Relaxed structures from a DFT study of La substituting for Hf at the (101) twin boundary in monoclinic HfO2

They can include metastable forms and reference structures, such as a clean host or a free molecule. Learned potentials proposed many of the starting structures, and made any amorphous part.

A periodic cell (Hf79LaO160, charge -1), relaxed in r2SCAN:
240
Lattice="5.1817 7.9432 0 -5.1817 7.9432 0 0 0 33.8204" pbc="T T T"
Hf -2.727 7.96 0.1
Hf 2.454 7.965 0.107
O -3.853 5.996 0.152
O 1.33 5.997 0.157
O -1.055 9.135 0.269
O 4.12 9.147 0.272
O 1.223 3.828 1.533
O -1.616 6.881 1.452
O 3.572 6.896 1.453
O 1.223 11.767 1.534
Hf -0.21 5.444 1.617
Hf -0.221 13.379 1.604
Hf 0.168 2.004 1.725
Hf 0.176 9.947 1.714
O -1.399 3.702 1.78
O -1.403 11.632 1.776
O -3.627 8.429 1.854
O 1.548 8.418 1.871
O 1.25 5.877 3.118
O -1 8.945 3.085
O 4.148 8.964 3.09
O 1.264 13.8 3.107
Hf -2.383 7.481 3.323
Hf 2.79 7.47 3.337
Hf 2.35 4.034 3.433
Hf 2.377 11.967 3.439
O 0.9 2.619 3.643
O -1.269 5.653 3.622
O 0.94 10.529 3.645
O -1.28 13.598 3.575
O -3.892 7.999 4.644
O -1.654 3.001 4.777
O 1.288 7.911 4.788
O -1.716 10.9 4.754
Hf -0.215 1.563 5.01
Hf -0.227 9.532 4.997
Hf 0.223 14.03 5.039
Hf 0.194 6.087 5.123
O 1.654 4.696 5.326
O -1.356 7.707 5.286
O 3.816 7.706 5.288
O 1.685 12.619 5.323
O -0.935 12.935 6.309
O 1.268 2.022 6.522
O -0.918 5.034 6.496
O 1.25 9.979 6.484
Hf -2.35 3.621 6.704
Hf -2.362 11.595 6.697
O -4.199 6.86 6.773
Hf -2.757 8.188 6.806
Hf 2.326 8.17 6.81
O 0.832 6.798 7.018
O -1.236 9.767 6.973
O 3.927 9.759 7.006
O 1.321 4.107 8.184
O -1.714 7.067 8.197
O 3.291 7.137 8.192
O 1.47 11.895 8.256
Hf -0.207 5.691 8.417
La -0.111 13.734 8.417
Hf 0.234 2.263 8.504
Hf 0.205 10.214 8.508
O -1.267 3.865 8.741
O -3.531 8.736 8.742
O -1.409 11.692 8.703
O 1.642 8.846 8.752
O 1.262 6.125 9.918
O -0.886 9.125 9.893
O 4.292 9.125 9.873
O -3.761 6.114 10.143
Hf -2.351 7.736 10.124
Hf 2.782 7.768 10.096
Hf -2.762 4.271 10.25
Hf 2.39 4.317 10.19
O 0.947 2.888 10.407
O -1.211 5.918 10.413
O 0.895 10.874 10.45
O 3.85 5.958 10.551
O -1.642 3.25 11.607
O -3.832 8.207 11.637
O 1.338 8.18 11.621
O -1.672 11.206 11.588
Hf -0.181 1.849 11.789
Hf -0.209 9.808 11.79
Hf 0.237 6.35 11.902
Hf 0.237 14.297 11.945
O 1.616 4.887 12.136
O -1.308 7.973 12.116
O 3.889 8.017 12.13
O 1.607 12.784 12.211
O 1.264 2.292 13.297
O -0.965 5.379 13.268
O 1.265 10.211 13.298
O -0.975 13.328 13.295
Hf -2.364 3.901 13.505
Hf -2.374 11.857 13.474
Hf -2.796 8.426 13.572
Hf 2.392 8.418 13.57
O -1.257 2.073 13.809
O -4.152 6.922 13.829
O 1.038 6.913 13.813
O -1.265 10.022 13.786
O -1.536 7.488 15.036
O 3.642 7.482 15.047
O 1.399 4.243 15.132
O 1.401 12.175 15.148
Hf -0.177 5.947 15.184
Hf -0.186 13.882 15.204
Hf 0.209 2.499 15.299
Hf 0.207 10.434 15.298
O -1.214 4.124 15.386
O -3.569 8.998 15.444
O 1.61 8.993 15.447
O -1.218 12.053 15.383
O 1.054 6.748 16.636
O -4.127 6.751 16.641
Hf -2.452 7.923 16.801
Hf 2.724 7.927 16.803
O -1.334 9.886 16.753
O 3.845 9.894 16.756
Hf -2.457 3.945 17.057
O -1.336 5.917 17.132
O 3.852 5.907 17.136
Hf -2.456 11.886 17.055
O 1.056 2.764 17.252
O 1.057 10.702 17.253
O 1.606 5.024 18.431
O 1.604 12.965 18.433
O -1.237 8.087 18.505
O 3.945 8.087 18.503
Hf 0.199 6.466 18.558
Hf 0.203 14.412 18.563
Hf -0.19 1.968 18.671
Hf -0.19 9.91 18.672
O -3.802 8.218 18.77
O 1.379 8.215 18.768
O -1.561 11.439 18.85
O -1.558 3.5 18.852
O 0.998 2.961 20.064
O -1.267 6.04 20.089
O 3.915 6.04 20.089
O 0.999 10.903 20.065
Hf -2.809 4.443 20.285
Hf 2.372 4.442 20.284
Hf -2.376 7.871 20.376
Hf 2.805 7.87 20.376
O -3.924 6.257 20.587
O 1.258 6.256 20.587
O -0.958 9.324 20.619
O 4.223 9.324 20.617
O -3.524 8.899 21.73
O 1.658 8.899 21.73
O -1.317 3.996 21.76
O -1.317 11.939 21.759
Hf 0.223 2.383 21.949
Hf 0.223 10.326 21.95
Hf -0.217 5.82 22.057
Hf -0.217 13.763 22.057
O 1.338 4.211 22.252
O -1.691 7.204 22.288
O 3.49 7.205 22.288
O 1.338 12.155 22.252
O -1.264 1.941 23.441
O -4.292 6.893 23.414
O 0.89 6.893 23.414
O -1.264 9.884 23.442
Hf -2.815 8.276 23.636
Hf 2.366 8.276 23.636
Hf -2.369 3.766 23.737
Hf -2.369 11.708 23.737
O 1.258 2.158 23.928
O 1.258 10.101 23.928
O -0.883 5.135 23.974
O -0.883 13.079 23.974
O 1.708 4.856 25.079
O -1.334 7.829 25.115
O 3.847 7.829 25.115
O 1.708 12.799 25.079
Hf 0.219 6.228 25.32
Hf 0.219 14.171 25.32
Hf -0.224 1.716 25.411
Hf -0.224 9.659 25.411
O -1.713 3.088 25.649
O -3.852 8.057 25.613
O 1.33 8.057 25.613
O -1.713 11.031 25.649
O 0.879 2.808 26.754
O -1.263 5.785 26.8
O 0.879 10.751 26.754
O -1.263 13.728 26.8
Hf 2.364 4.178 26.993
Hf 2.364 12.122 26.993
Hf -2.371 7.611 27.094
Hf 2.81 7.611 27.095
O 1.259 6.003 27.287
O -0.894 8.993 27.314
O 4.287 8.993 27.314
O 1.259 13.945 27.287
O -3.496 8.681 28.44
O 1.686 8.681 28.441
O -1.343 3.733 28.476
O -1.343 11.675 28.476
Hf 0.211 2.124 28.673
Hf 0.212 10.067 28.672
Hf -0.228 5.562 28.782
Hf -0.228 13.504 28.781
O 1.313 3.948 28.968
O -1.664 6.987 28.999
O 3.518 6.986 29
O 1.312 11.891 28.968
O -4.229 6.563 30.112
O 0.953 6.565 30.111
O -1.263 9.628 30.139
O 3.918 9.629 30.14
Hf -2.811 8.017 30.353
Hf 2.373 8.017 30.356
Hf -2.377 11.444 30.444
Hf 2.804 11.445 30.445
O -3.921 9.849 30.638
O 1.261 9.848 30.639
O -1.001 4.982 30.665
O -1.001 12.925 30.665
O 1.558 4.45 31.875
O 1.556 12.391 31.878
O -1.385 7.668 31.96
O 3.797 7.67 31.965
Hf 0.186 5.976 32.061
Hf 0.185 13.92 32.06
Hf -0.205 1.481 32.172
O -3.95 7.803 32.225
O 1.233 7.801 32.226
Hf -0.204 9.42 32.169
O -1.616 2.918 32.293
O -1.613 10.859 32.294
O -1.054 5.167 33.478
O -1.059 13.111 33.477
O 1.32 2.047 33.584
O 1.324 9.981 33.591
Hf 2.446 3.994 33.672
Hf 2.451 11.942 33.675

A periodic cell (Hf79LaO160, charge -1), relaxed in r2SCAN:
240
Lattice="5.1817 7.9432 0 -5.1817 7.9432 0 0 0 33.8204" pbc="T T T"
Hf -2.726 7.96 0.106
Hf 2.45 7.964 0.108
O -3.847 5.993 0.153
O 1.332 6.001 0.157
O -1.056 9.139 0.273
O 4.124 9.136 0.269
O 1.216 3.834 1.527
O -1.612 6.894 1.463
O 3.567 6.889 1.466
O 1.211 11.763 1.523
Hf -0.209 5.453 1.612
Hf -0.211 13.388 1.61
Hf 0.183 2.005 1.705
Hf 0.174 9.94 1.725
O -1.404 3.712 1.761
O -1.402 11.645 1.777
O -3.645 8.405 1.862
O 1.534 8.399 1.873
O 1.262 5.865 3.124
O -1.041 8.975 3.096
O 4.149 8.965 3.08
O 1.255 13.814 3.101
Hf -2.394 7.469 3.339
Hf 2.793 7.461 3.337
Hf 2.371 4.029 3.435
Hf 2.362 11.986 3.404
O 0.973 2.558 3.614
O -1.267 5.677 3.611
O 0.963 10.507 3.641
O -1.267 13.595 3.612
O -1.609 3.104 4.699
O -3.891 7.87 4.779
O 1.306 7.914 4.794
O -1.618 11.001 4.774
Hf -0.24 1.59 4.964
Hf -0.24 9.537 5.007
Hf 0.207 6.079 5.119
Hf 0.179 14.038 5.12
O 1.668 4.679 5.321
O -1.34 7.708 5.289
O 3.83 7.68 5.272
O 1.638 12.636 5.302
O -3.852 9.928 6.359
O -0.899 5.015 6.46
O 1.208 9.969 6.497
O -0.951 13.001 6.503
Hf -2.393 11.571 6.719
Hf 2.76 11.617 6.66
Hf -2.784 8.119 6.813
Hf 2.348 8.152 6.786
O 3.758 9.774 6.767
O -4.292 6.76 7.036
O 0.887 6.76 7.016
O -1.265 9.763 6.991
O 1.406 4.194 8.207
O -1.642 7.044 8.158
O 3.532 7.155 8.169
O 1.264 12.021 8.168
Hf -0.207 5.673 8.401
Hf -0.237 13.625 8.406
La 0.108 2.152 8.493
Hf 0.205 10.197 8.492
O -1.472 3.993 8.654
O -3.296 8.748 8.717
O 1.708 8.817 8.712
O -1.324 11.782 8.726
O -3.93 6.127 9.904
O 1.234 6.12 9.937
O -0.837 9.093 9.892
Hf -2.328 7.718 10.1
Hf 2.754 7.7 10.103
O 4.188 9.036 10.138
Hf 2.36 4.292 10.213
Hf 2.348 12.266 10.206
O -1.253 5.91 10.427
O 0.918 10.851 10.414
O -1.27 13.867 10.387
O 0.935 2.95 10.601
O -1.684 3.273 11.588
O -3.82 8.181 11.622
O 1.353 8.18 11.624
O -1.654 11.194 11.585
Hf -0.197 9.802 11.787
Hf -0.227 1.859 11.871
Hf 0.225 6.355 11.913
Hf 0.213 14.325 11.9
O -1.29 7.978 12.122
O 1.649 12.885 12.133
O 1.712 4.986 12.156
O 3.89 7.89 12.265
O 1.277 2.29 13.335
O -0.945 5.362 13.267
O 1.267 10.235 13.287
O -0.904 13.271 13.268
Hf -2.38 3.921 13.471
Hf -2.353 11.854 13.477
Hf -2.792 8.418 13.573
Hf 2.38 8.407 13.587
O -1.267 2.088 13.804
O -4.15 6.924 13.82
O 0.998 6.941 13.826
O -1.253 10.011 13.792
O -1.55 7.471 15.039
O 1.4 4.256 15.135
O 3.626 7.46 15.056
O 1.396 12.186 15.131
Hf -0.179 5.942 15.197
Hf -0.171 13.884 15.186
Hf 0.218 2.509 15.306
Hf 0.208 10.444 15.293
O -1.226 4.121 15.377
O -1.225 12.06 15.377
O -3.575 8.992 15.457
O 1.613 9.007 15.458
O -4.123 6.741 16.638
O 1.053 6.753 16.641
Hf -2.457 7.924 16.803
Hf 2.724 7.928 16.81
O -1.333 9.892 16.753
O 3.85 9.893 16.758
Hf -2.454 3.946 17.056
O -1.327 5.907 17.139
Hf -2.448 11.895 17.059
O -1.323 13.842 17.146
O 1.056 2.776 17.253
O 1.051 10.72 17.252
O 1.61 5.029 18.436
O 1.613 12.969 18.437
O -1.235 8.087 18.504
O 3.947 8.086 18.506
Hf 0.202 6.468 18.562
Hf 0.203 14.407 18.558
Hf -0.188 1.968 18.671
Hf -0.188 9.912 18.669
O -3.8 8.219 18.765
O 1.382 8.22 18.771
O -1.559 3.497 18.852
O -1.561 11.438 18.855
O 0.999 2.963 20.065
O -1.264 6.041 20.092
O 3.918 6.04 20.093
O 0.999 10.906 20.065
Hf -2.807 4.443 20.286
Hf 2.374 4.444 20.286
Hf -2.375 7.871 20.375
Hf 2.808 7.871 20.377
O -3.921 6.259 20.59
O 1.26 6.26 20.591
O -0.955 9.324 20.619
O 4.226 9.326 20.619
O -3.521 8.901 21.73
O 1.662 8.901 21.731
O -1.315 3.997 21.762
O -1.315 11.94 21.762
Hf 0.225 2.384 21.949
Hf 0.225 10.326 21.948
Hf -0.215 5.821 22.058
Hf -0.214 13.763 22.057
O 1.341 4.213 22.254
O -1.689 7.206 22.29
O 3.493 7.206 22.29
O 1.341 12.155 22.254
O -1.261 1.942 23.443
O -4.29 6.895 23.416
O 0.892 6.895 23.416
O -1.262 9.885 23.443
Hf -2.813 8.277 23.636
Hf 2.369 8.277 23.636
Hf -2.367 3.766 23.737
Hf -2.366 11.709 23.737
O 1.26 2.159 23.93
O 1.26 10.103 23.93
O -0.881 5.136 23.976
O -0.881 13.079 23.976
O 1.711 4.857 25.081
O -1.332 7.83 25.117
O 3.85 7.83 25.117
O 1.711 12.8 25.081
Hf 0.222 6.228 25.32
Hf 0.222 14.171 25.32
Hf -0.221 1.717 25.411
Hf -0.222 9.66 25.411
O -3.85 8.059 25.615
O 1.332 8.058 25.616
O -1.711 3.088 25.651
O -1.711 11.031 25.651
O 0.88 2.809 26.756
O -1.261 5.786 26.802
O 0.88 10.753 26.756
O -1.26 13.729 26.802
Hf 2.366 4.179 26.993
Hf 2.366 12.122 26.993
Hf -2.369 7.612 27.094
Hf 2.813 7.612 27.094
O 1.262 6.003 27.289
O -0.892 8.994 27.316
O 4.29 8.994 27.316
O 1.261 13.946 27.289
O -3.493 8.683 28.442
O 1.689 8.683 28.442
O -1.341 3.732 28.478
O -1.341 11.676 28.478
Hf 0.215 2.124 28.673
Hf 0.214 10.068 28.673
Hf -0.226 5.561 28.78
Hf -0.225 13.504 28.781
O 1.315 3.948 28.971
O -1.66 6.988 29
O 3.522 6.988 29
O 1.315 11.891 28.971
O -4.225 6.563 30.113
O 0.955 6.563 30.111
O -1.26 9.631 30.143
O 3.921 9.63 30.143
Hf -2.807 8.017 30.354
Hf 2.374 8.016 30.354
Hf -2.375 11.445 30.446
Hf 2.806 11.444 30.445
O -3.918 9.848 30.641
O 1.264 9.848 30.642
O -1.002 4.985 30.665
O -1 12.927 30.666
O 1.558 4.448 31.88
O 1.556 12.386 31.878
O -1.382 7.673 31.962
O 3.799 7.669 31.96
Hf 0.187 5.977 32.058
Hf 0.188 13.919 32.059
Hf -0.205 1.475 32.167
O -3.948 7.8 32.227
O 1.235 7.8 32.225
Hf -0.202 9.421 32.172
O -1.606 2.923 32.297
O -1.608 10.864 32.299
O -1.059 5.185 33.477
O -1.059 13.123 33.478
O 1.328 2.037 33.594
O 1.333 9.97 33.597
Hf 2.453 4.001 33.675
Hf 2.455 11.942 33.673

A periodic cell (Hf79LaO160, charge -1), relaxed in r2SCAN:
240
Lattice="5.1817 7.9432 0 -5.1817 7.9432 0 0 0 33.8204" pbc="T T T"
Hf -2.733 7.97 0.125
Hf 2.449 7.97 0.126
O -3.855 6.007 0.188
O 1.327 6.006 0.187
O -1.061 9.147 0.306
O 4.12 9.147 0.306
O -1.613 6.896 1.487
O 3.569 6.896 1.487
O 1.224 3.835 1.558
Hf -0.209 5.452 1.63
O 1.224 11.778 1.558
Hf -0.209 13.396 1.63
Hf 0.18 2.01 1.737
Hf 0.181 9.953 1.736
O -1.394 3.705 1.813
O -1.394 11.649 1.813
O -3.631 8.422 1.903
O 1.55 8.423 1.903
O 1.262 5.884 3.139
O -1.013 8.966 3.115
O 4.168 8.967 3.115
O 1.262 13.827 3.139
Hf 2.368 4.048 3.442
Hf -2.378 7.477 3.351
Hf 2.803 7.479 3.352
Hf 2.368 11.992 3.442
O -1.261 5.665 3.637
O -1.262 13.609 3.638
O 0.95 2.595 3.668
O 0.951 10.537 3.668
O -1.656 3.031 4.782
O -3.871 7.929 4.807
O 1.311 7.929 4.808
O -1.655 10.973 4.779
Hf -0.23 1.598 5.016
Hf -0.228 9.538 5.013
Hf 0.213 6.103 5.122
Hf 0.211 14.047 5.122
O 1.686 4.716 5.337
O -1.343 7.713 5.3
O 3.839 7.716 5.302
O 1.685 12.661 5.338
O 1.259 2.044 6.486
O -0.9 5.04 6.468
O 1.261 9.988 6.49
O -0.905 12.986 6.467
Hf -2.368 3.655 6.704
Hf -2.37 11.592 6.699
Hf -2.818 8.16 6.797
Hf 2.367 8.16 6.806
O -4.3 6.789 7.023
O 0.884 6.787 7.023
O -1.261 9.771 6.974
O 3.917 9.775 6.981
O -1.701 7.081 8.128
O 3.487 7.094 8.132
O 1.332 4.101 8.162
O 1.335 12.052 8.161
Hf -0.221 5.706 8.388
Hf -0.223 13.647 8.385
Hf 0.217 2.268 8.479
Hf 0.229 10.218 8.462
O -1.328 3.88 8.671
O -3.474 8.839 8.688
O 1.707 8.834 8.701
O -1.327 11.816 8.662
O 1.262 6.153 9.849
O -0.874 9.136 9.8
O 4.276 9.145 9.825
O -3.913 6.144 9.859
Hf -2.355 7.773 10.051
Hf 2.814 7.757 10.071
Hf -2.798 4.327 10.175
Hf 2.364 4.317 10.15
O -1.26 5.943 10.347
O 0.92 10.874 10.349
O -1.266 13.888 10.32
O 0.893 2.931 10.352
O -1.642 3.299 11.528
O -3.828 8.267 11.473
O -1.691 11.184 11.483
O 1.34 8.193 11.55
Hf -0.18 9.829 11.724
Hf -0.204 1.877 11.751
Hf 0.246 14.318 11.829
Hf 0.228 6.37 11.86
O 1.603 4.898 12.026
O -1.29 8.007 12.021
O 3.882 8.009 12.067
O 1.643 12.851 12.06
O -1.025 13.334 13.061
O 1.269 2.321 13.215
O -0.975 5.427 13.209
O 1.306 10.298 13.158
Hf -2.384 11.887 13.398
Hf -2.356 3.931 13.451
Hf -2.766 8.471 13.47
O -4.016 6.955 13.586
Hf 2.359 8.459 13.569
O -1.255 2.119 13.748
O 1.092 6.856 13.726
O -1.221 10.06 13.673
O -1.503 7.515 14.979
O 1.331 4.286 15.089
Hf -0.119 5.967 15.162
O 3.398 7.788 15.231
O 1.248 8.945 15.231
Hf 0.109 10.524 15.238
O 1.464 12.057 15.209
Hf 0.222 2.543 15.285
O -1.212 4.181 15.316
O -3.547 9.013 15.339
O -1.392 12.013 15.271
La -0.211 14.073 15.251
O -1.338 2.094 16.722
O 1.021 6.856 16.68
Hf -2.37 7.997 16.724
O -1.264 9.97 16.78
O -3.995 6.94 16.906
Hf 2.343 8.465 16.891
Hf -2.412 3.976 17.047
O -1.305 5.891 17.122
Hf -2.41 11.884 17.1
O 1.082 2.682 17.236
O 1.271 10.352 17.293
O -1.096 13.436 17.413
O 1.57 5.002 18.435
O 3.838 8.065 18.422
O 1.554 12.862 18.426
O -1.31 8.092 18.512
Hf 0.174 6.436 18.577
Hf -0.178 1.921 18.681
Hf 0.199 14.392 18.656
Hf -0.224 9.888 18.75
O -1.561 3.488 18.876
O 1.29 8.211 18.877
O -3.927 8.313 19.047
O -1.688 11.285 18.959
O 0.9 2.993 20.109
O -1.299 6.029 20.108
O 0.952 10.886 20.113
O 3.886 6.028 20.166
Hf -2.817 4.398 20.282
Hf 2.326 4.413 20.319
Hf 2.784 7.84 20.397
Hf -2.423 7.861 20.413
O -3.935 6.192 20.616
O 1.224 6.23 20.619
O 4.186 9.288 20.636
O -0.939 9.247 20.673
O -1.352 3.98 21.797
O -3.528 8.916 21.792
O 1.652 8.887 21.772
O -1.355 11.904 21.801
Hf 0.18 2.361 21.971
Hf 0.203 10.296 21.999
Hf -0.253 5.803 22.079
Hf -0.245 13.726 22.093
O 1.305 4.191 22.297
O -1.741 7.163 22.34
O 3.468 7.184 22.337
O 1.308 12.124 22.297
O -4.33 6.883 23.449
O 0.85 6.884 23.447
O -1.288 9.859 23.489
O 3.888 9.868 23.48
Hf -2.843 8.257 23.673
Hf 2.344 8.252 23.662
Hf -2.397 3.749 23.762
Hf -2.402 11.682 23.764
O 1.228 2.15 23.981
O -0.904 5.11 24.013
O 1.233 10.083 23.974
O -0.908 13.051 24.014
O 1.695 4.849 25.117
O 1.691 12.791 25.118
O -1.358 7.813 25.162
O 3.825 7.815 25.158
Hf 0.195 6.209 25.342
Hf 0.193 14.154 25.344
Hf -0.249 1.703 25.439
Hf -0.247 9.641 25.443
O -1.738 3.071 25.689
O -3.876 8.042 25.654
O 1.307 8.04 25.653
O -1.737 11.011 25.691
O 0.85 2.803 26.793
O -1.283 5.771 26.841
O 0.852 10.744 26.793
O -1.283 13.715 26.84
Hf 2.345 4.166 27.019
Hf 2.345 12.11 27.019
Hf -2.391 7.595 27.121
Hf 2.79 7.596 27.119
O 1.24 5.993 27.326
O 1.239 13.937 27.326
O -0.913 8.978 27.358
O 4.267 8.979 27.356
O -1.361 3.723 28.517
O -3.507 8.677 28.478
O 1.675 8.677 28.478
O -1.36 11.667 28.517
Hf 0.195 2.114 28.697
Hf 0.196 10.057 28.698
Hf -0.244 5.55 28.806
Hf -0.245 13.494 28.806
O 1.296 3.941 29.007
O -1.679 6.976 29.037
O 3.502 6.977 29.037
O 1.296 11.885 29.007
O -4.248 6.561 30.145
O 0.933 6.561 30.145
O -1.274 9.621 30.181
O 3.908 9.621 30.181
Hf -2.823 8.011 30.378
Hf 2.359 8.011 30.378
Hf -2.39 11.438 30.467
Hf 2.792 11.438 30.467
O -1.018 4.979 30.703
O -3.931 9.846 30.676
O 1.251 9.847 30.676
O -1.018 12.923 30.703
O 1.547 4.448 31.913
O 1.547 12.391 31.913
O -1.4 7.67 32.007
O 3.782 7.67 32.007
Hf 0.175 5.976 32.081
Hf 0.175 13.919 32.081
Hf -0.216 1.475 32.192
Hf -0.215 9.418 32.192
O -1.619 2.918 32.327
O -3.962 7.801 32.257
O 1.22 7.802 32.257
O -1.619 10.862 32.327
O -1.06 5.172 33.512
O -1.06 13.116 33.512
O 1.324 2.034 33.627
O 1.324 9.978 33.627
Hf 2.45 3.999 33.692
Hf 2.45 11.943 33.692

A periodic cell (Hf79LaO160, charge -1), relaxed in r2SCAN:
240
Lattice="5.1817 7.9432 0 -5.1817 7.9432 0 0 0 33.8204" pbc="T T T"
Hf -2.715 8.074 0.114
Hf 2.466 8.074 0.115
O -3.838 6.109 0.174
O 1.344 6.109 0.174
O 4.138 9.25 0.291
O -1.044 9.25 0.291
O 1.239 3.936 1.547
O -1.598 6.998 1.477
O 3.583 6.997 1.477
O 1.239 11.879 1.547
Hf -0.195 5.554 1.618
Hf -0.195 13.497 1.618
Hf 0.195 2.111 1.726
Hf 0.194 10.054 1.727
O -1.38 3.807 1.798
O -1.38 11.751 1.798
O -3.617 8.524 1.89
O 1.564 8.524 1.891
O 1.274 5.983 3.128
O -1 9.066 3.105
O 4.181 9.064 3.104
O 1.274 13.926 3.128
Hf -2.367 7.577 3.342
Hf 2.814 7.576 3.343
Hf 2.381 4.146 3.433
Hf 2.38 12.091 3.431
O -1.25 5.763 3.626
O -1.251 13.706 3.626
O 0.961 2.692 3.657
O 0.962 10.636 3.659
O -1.646 3.126 4.771
O -3.861 8.025 4.799
O 1.322 8.024 4.801
O -1.646 11.068 4.772
Hf -0.22 1.692 5.004
Hf -0.218 9.636 5.008
Hf 0.222 6.198 5.115
Hf 0.221 14.141 5.114
O 1.696 4.812 5.327
O -1.332 7.812 5.291
O 3.847 7.811 5.294
O 1.694 12.754 5.326
O 1.268 2.138 6.479
O -0.894 5.137 6.456
O 1.27 10.075 6.486
O -0.894 13.078 6.458
Hf -2.362 3.746 6.691
Hf -2.36 11.69 6.696
Hf -2.809 8.252 6.793
Hf 2.373 8.252 6.8
O -4.292 6.879 7.012
O 0.893 6.878 7.017
O -1.255 9.867 6.972
O 3.926 9.865 6.969
O -1.691 7.174 8.122
O 3.486 7.171 8.134
O 1.339 4.198 8.151
O 1.333 12.13 8.15
Hf -0.21 5.794 8.382
Hf -0.213 13.738 8.381
Hf 0.233 2.366 8.457
Hf 0.226 10.303 8.475
O -1.327 3.977 8.645
O -3.476 8.921 8.683
O 1.701 8.916 8.699
O -1.324 11.914 8.664
O -3.919 6.236 9.833
O -0.906 9.244 9.811
O 4.288 9.228 9.794
O 1.274 6.227 9.866
Hf -2.807 4.427 10.142
Hf -2.368 7.84 10.05
Hf 2.818 7.839 10.062
Hf 2.388 4.406 10.174
O 0.926 3.012 10.337
O -1.25 6.04 10.335
O 3.927 6.024 10.346
O 0.92 10.961 10.362
O -1.629 3.44 11.436
O -3.837 8.236 11.514
O 1.347 8.284 11.549
O -1.634 11.34 11.52
Hf -0.215 1.966 11.698
Hf -0.208 9.917 11.738
Hf 0.24 6.445 11.865
Hf 0.195 14.412 11.877
O -1.279 8.073 12.016
O 3.865 8.062 12.015
O 1.655 5.003 12.069
O 1.633 12.993 12.055
O 1.326 2.334 13.093
O -0.926 5.428 13.189
O 1.237 10.339 13.213
O -1.02 13.461 13.255
Hf -2.402 4.028 13.405
O -1.404 2.191 13.485
Hf -2.732 8.481 13.493
Hf 2.357 8.526 13.518
Hf -2.41 11.921 13.475
O -1.235 10.124 13.699
O 1.036 6.999 13.755
O -4.217 7.097 13.768
O -1.491 7.455 14.938
O 3.719 7.756 15.044
O 1.3 12.352 15.006
O 1.422 4.4 15.122
Hf -0.13 5.926 15.152
Hf -0.201 13.99 15.171
La 0.04 2.244 15.285
O -1.375 4.214 15.312
O -3.202 9.135 15.339
Hf 0.201 10.572 15.258
O -1.254 12.14 15.347
O 1.627 9.134 15.388
O -4.138 6.949 16.602
O 1.016 6.894 16.612
Hf -2.349 7.978 16.708
O -1.251 9.95 16.738
Hf 2.682 8.03 16.824
O 3.596 10.03 17.014
Hf -2.511 11.937 17.017
Hf -2.452 4.052 17.091
O -1.287 5.977 17.11
O 3.842 6.05 17.066
O 1.004 10.912 17.208
O 1.126 2.736 17.379
O 1.604 5.123 18.397
O 1.621 13.117 18.44
O -1.245 8.18 18.492
O 3.937 8.164 18.534
Hf 0.202 14.538 18.546
Hf 0.188 6.56 18.551
Hf -0.19 10.022 18.642
Hf -0.219 2.08 18.746
O 1.374 8.323 18.756
O -1.562 11.549 18.824
O -1.495 3.722 18.901
O -3.842 8.309 18.856
O 0.988 3.086 20.115
O 3.928 6.137 20.093
O -1.258 6.178 20.113
O 1.016 11.013 20.052
Hf 2.386 4.541 20.263
Hf -2.803 4.567 20.295
Hf -2.388 7.986 20.368
Hf 2.804 7.961 20.379
O -3.913 6.357 20.625
O 1.27 6.35 20.577
O -0.97 9.453 20.598
O 4.194 9.448 20.659
O 1.642 8.988 21.736
O -1.319 4.12 21.787
O -3.525 9.015 21.754
O -1.319 12.047 21.763
Hf 0.223 10.428 21.931
Hf 0.23 2.503 21.979
Hf -0.212 5.935 22.06
Hf -0.212 13.865 22.059
O 1.343 4.332 22.281
O -1.677 7.33 22.307
O 3.497 7.313 22.295
O 1.332 12.248 22.269
O -4.288 6.998 23.431
O 0.898 6.998 23.431
O -1.264 2.052 23.464
O -1.258 9.998 23.451
Hf -2.81 8.382 23.638
Hf 2.369 8.383 23.638
Hf -2.37 3.875 23.743
Hf -2.363 11.819 23.738
O 1.264 10.203 23.939
O 1.261 2.272 23.954
O -0.888 5.253 23.992
O -0.884 13.19 23.987
O 1.714 4.962 25.1
O -1.329 7.942 25.133
O 3.85 7.938 25.131
O 1.709 12.904 25.098
Hf 0.223 6.333 25.325
Hf 0.223 14.278 25.324
Hf -0.222 1.823 25.421
Hf -0.218 9.767 25.412
O -3.849 8.164 25.633
O 1.334 8.165 25.631
O -1.703 3.202 25.667
O -1.702 11.142 25.664
O 0.884 2.913 26.775
O -1.258 5.895 26.819
O 0.885 10.856 26.772
O -1.257 13.837 26.819
Hf 2.371 4.283 26.998
Hf 2.369 12.228 27.001
Hf -2.365 7.718 27.099
Hf 2.815 7.716 27.1
O -3.917 6.11 27.307
O 1.265 6.11 27.308
O -0.894 9.105 27.331
O 4.287 9.103 27.333
O -1.336 3.841 28.497
O -3.488 8.787 28.461
O 1.693 8.786 28.46
O -1.336 11.784 28.496
Hf 0.219 2.229 28.68
Hf 0.219 10.171 28.678
Hf -0.221 5.667 28.788
Hf -0.221 13.61 28.788
O 1.319 4.054 28.99
O -1.65 7.098 29.017
O 3.531 7.096 29.017
O 1.319 11.997 28.988
O -4.221 6.667 30.131
O 0.961 6.667 30.131
O -1.253 9.736 30.161
O 3.929 9.736 30.161
Hf -2.801 8.121 30.361
Hf 2.38 8.121 30.362
Hf -2.368 11.55 30.451
Hf 2.813 11.55 30.452
O 1.272 2.012 30.66
O -0.999 5.094 30.685
O 1.272 9.955 30.659
O -0.999 13.037 30.685
O 1.565 4.553 31.898
O 1.565 12.496 31.898
O -1.378 7.779 31.987
O 3.803 7.779 31.987
Hf 0.195 6.083 32.067
Hf 0.195 14.026 32.067
Hf -0.195 1.583 32.177
O -3.941 7.908 32.243
O 1.24 7.908 32.243
Hf -0.195 9.527 32.177
O -1.599 3.027 32.313
O -1.599 10.97 32.312
O -1.044 5.28 33.498
O -1.044 13.223 33.498
O 1.342 2.139 33.614
O 1.342 10.082 33.614
Hf 2.466 4.104 33.68
Hf 2.466 12.047 33.68
